{"formula": "aqueous half-reaction [MoOF3(OH)(H2O)]⁻ + H⁺ + e⁻ ⇌ [MoF3(OH)2(H2O)]⁻", "xc": "r2SCAN-D4/SMD//B3LYP-D4 with 12 explicit outer waters", "remark": "the method's mean absolute error on like measurements is 0.30 V", "standard half-cell reduction potential versus SHE [V]": -0.55}
{"formula": "gas-phase negative ion formation via e⁻ + SiHF2I → SiHF2 + I⁻", "xc": "PBE0-D3(BJ)//ωB97X-D3(BJ)", "remark": "not checked against measurements", "thermodynamic energy threshold E_thr at 0 K [eV]": 0.34}
{"formula": "gaseous ScCl3", "case": "name: scandium trichloride", "xc": "ωB97X-D3(BJ)", "ω_1 (harmonic, 6 modes in ascending order) [cm-1]": 74, "ω_2 (harmonic, 6 modes in ascending order) [cm-1]": 94, "ω_3 (harmonic, 6 modes in ascending order) [cm-1]": 97, "ω_4 (harmonic, 6 modes in ascending order) [cm-1]": 361, "ω_5 (harmonic, 6 modes in ascending order) [cm-1]": 493, "ω_6 (harmonic, 6 modes in ascending order) [cm-1]": 494}
{"formula": "amorphous Si3N4 with 4.3 NH2 and 4.3 NH per nm²", "case": "reaction N-H* + SiMe2(nOct)(NMe2) → N-SiMe2(nOct)* + HNMe2 (SiMe2(nOct)(NMe2) = (dimethylamino)dimethyl(octyl)silane), 2.33 nm² cell", "xc": "ωB97M-V//r2SCAN+rVV10", "remark": "not checked against measurements; its edge-sharing tetrahedra may be unusually reactive; one patch of a glass that a learned potential made; the slab has a lower form", "E(adsorbed products) − E(separated reactants) [eV]": -1.57, "overall reaction energy, separated reactants to separated products [eV]": -0.95, "desorption energy E_des of the gas-phase product [eV]": 0.62}